When the (10-10) face of Na3Ba3As2Bi (P-62m, no. 189) (14.2 Å film) is calculated with DFT (r2SCAN), the surface energy per unit area is 0.55 J/m2.